DFT results

At the HLE17 level, Mg2CdSnSe4 [Pmm2] shows a density of states within about 0.4 eV of the Fermi level of 0.053 states/eV per atom. According to rev-vdW-DF2, Pt5 S1 Se4 Te5 [No. 156] ((0001)-plane biaxial strain: -0.5%) has a density of states within about 0.4 eV of the Fermi level of 0.389 states/eV per atom, an energy relative to the unstrained cell of 0.578 meV/atom and a mean in-plane stress, positive in tension of -0.829 GPa. At the r2SCAN+D3(BJ) level, ordered Al₀.₈₇₅In₀.₁₂₅As [No. 164] shows a density of states within about 0.4 eV of the Fermi level of 0.208 states/eV per atom. According to DFT (PBEsol), Cr1 O6 Sn2 [No. 136] (-0.8% [110] uniaxial strain) has a density of states within about 0.4 eV of the Fermi level of 0.254 states/eV per atom, a spin polarisation near the Fermi level of 99.97 %, a largest spin moment on one atom of 1.976 μB, an energy relative to the unstrained cell of 0.917 meV/atom and a uniaxial stress, positive in tension of -2.927 GPa. According to HSE12s, Al4 Co5 Ni1 Ti2 [No. 139] has a density of states within about 0.4 eV of the Fermi level of 0.348 states/eV per atom. At the AM05 level, Co3 Ge1 Hf2 [No. 194] shows a density of states within about 0.4 eV of the Fermi level of 0.910 states/eV per atom. According to DFT (PBEsol), Au1 Ge3 Pd5 [No. 193] (under 2.5 GPa) has a density of states within about 0.4 eV of the Fermi level of 0.464 states/eV per atom. According to DFT (PBEsol), Mo2WMn6Si3 [C2/m] has a density of states within about 0.4 eV of the Fermi level of 0.575 states/eV per atom. According to r2SCAN+D3(BJ)-ATM, ZrTa3Pt2Ge4 [P1] (P1 order with 44% unlike pairs) has a density of states within about 0.4 eV of the Fermi level of 0.354 states/eV per atom. At the DFT (PBEsol) level, Al8 Nb1 Ni2 [No. 71] ((100)-plane biaxial strain: +3%) (remark: doubtful: the average over energy may be far from the value at the Fermi level itself, and can even change the other way) shows a density of states within about 0.4 eV of the Fermi level of 0.321 states/eV per atom. According to BLYP, Ge3 Hg3 Se5 Te1 [No. 12] has a density of states within about 0.4 eV of the Fermi level of 0.259 states/eV per atom. At the BEEF-vdW level, Co1 Ni1 O4 Zn1 [No. 74] (under 5 GPa) shows a density of states within about 0.4 eV of the Fermi level of 0.308 states/eV per atom, a spin polarisation near the Fermi level of 79.96 % and a largest spin moment on one atom of 0.818 μB. At the DFT (PBEsol) level, Co1 Si1 Ti1 [No. 62] (-2.4% biaxial strain parallel to (001), zero out-of-plane strain) shows a density of states within about 0.4 eV of the Fermi level of 0.747 states/eV per atom, an energy relative to the unstrained cell of 21.75 meV/atom and a mean in-plane stress, positive in tension of -11.81 GPa. At the DFT (PBEsol) level, Ga1 Ni1 Pd1 Si1 Sr1 [No. 28] shows a density of states within about 0.4 eV of the Fermi level of 0.607 states/eV per atom. According to DFT-LDA, C1 Ge1 Si2 [No. 35] (+3% [001] uniaxial strain) has a density of states within about 0.4 eV of the Fermi level of 0.061 states/eV per atom. At the DFT (PBEsol) level, Al8 Ir1 Ni2 Pt1 Rh4 [No. 44] (-3% [001] uniaxial strain) shows a density of states within about 0.4 eV of the Fermi level of 0.440 states/eV per atom, an energy relative to the unstrained cell of 4.413 meV/atom and a uniaxial stress, positive in tension of 0.526 GPa. According to HSE06 hybrid DFT, Co1 Fe2 Mn3 [No. 10] ((010)-plane biaxial strain: -1.5%) has a density of states within about 0.4 eV of the Fermi level of 0.313 states/eV per atom and a largest spin moment on one atom of 3.448 μB. At the r2SCAN meta-GGA level, Ga2 Pd9 Ta1 [No. 139] (I4/mmm chemical order, 67% hetero-pairs) shows a density of states within about 0.4 eV of the Fermi level of 0.426 states/eV per atom and an energy relative to the P4/mmm order of 23.36 meV/atom. According to DFT-LDA, Mo3 Se2 Te6 Ti1 [No. 156] (with the lattice vectors of ZrMo₃Se₂Te₆) has a density of states within about 0.4 eV of the Fermi level of 0.269 states/eV per atom. According to r2SCAN meta-GGA, NaLiCuF6 [P-31c] (remark: doubtful: the average over energy may be far from the value at the Fermi level itself, and can even change the other way) has a density of states within about 0.4 eV of the Fermi level of 0.314 states/eV per atom. At the rVV10 level, Pt3 Se8 Ta1 [No. 12] (+0.8% [001] uniaxial strain) shows a density of states within about 0.4 eV of the Fermi level of 0.350 states/eV per atom, an energy relative to the unstrained cell of 0.421 meV/atom and a uniaxial stress, positive in tension of 0.651 GPa. According to optB88-vdW, S7 Se1 Sn3 V1 [No. 156] has a density of states within about 0.4 eV of the Fermi level of 0.321 states/eV per atom, a spin polarisation near the Fermi level of 69.88 % and a largest spin moment on one atom of 1.326 μB. At the r2SCAN meta-GGA level, Ca2 N2 S1 [No. 15] shows a density of states within about 0.4 eV of the Fermi level of 0.508 states/eV per atom. According to MS-B86bl, S8 Sn2 Ta1 Zr1 [No. 10] (with the lattice vectors of ZrTaSn₂Se₈) has a density of states within about 0.4 eV of the Fermi level of 0.219 states/eV per atom. At the vdW-DF2 level, Cd6SSeTe4 [P-3m1] shows a density of states within about 0.4 eV of the Fermi level of 0.428 states/eV per atom. At the AM05+SOC level, orthorhombic MnCoSi [No. 62] shows a density of states within about 0.4 eV of the Fermi level of 0.741 states/eV per atom, a largest spin moment on one atom of 2.718 μB and a largest orbital moment on one atom, in size of 0.030 μB. Measurements on it find an ordered moment of 3 μB (TiNiSi type, for Mn, approximate). According to r2SCAN+SOC, Pb1 Pt6 Ta1 [No. 38] has a density of states within about 0.4 eV of the Fermi level of 0.488 states/eV per atom. According to HSE06+D3(BJ), NbMo3S2Se6 [P-6m2] has a density of states within about 0.4 eV of the Fermi level of 0.145 states/eV per atom. At the DFT-LDA level, AsO₂ (arsenic dioxide) [No. 53] shows a density of states within about 0.4 eV of the Fermi level of 0.029 states/eV per atom. At the LAK level, Hf1 N2 W1 [No. 174] ((10-10)-plane biaxial strain: +0.8%) shows a density of states within about 0.4 eV of the Fermi level of 0.155 states/eV per atom. According to PBEsol+SOC, RuIr2Co [Pmmm] (spins parallel) has a density of states within about 0.4 eV of the Fermi level of 1.136 states/eV per atom, a largest spin moment on one atom of 0.946 μB and a largest orbital moment on one atom, in size of 0.058 μB. According to BEEF-vdW, S8 V1 W3 [No. 187] (with the lattice vectors of W₃VSe₈) has a density of states within about 0.4 eV of the Fermi level of 0.152 states/eV per atom, a spin polarisation near the Fermi level of -35.90 % and a largest spin moment on one atom of 0.920 μB.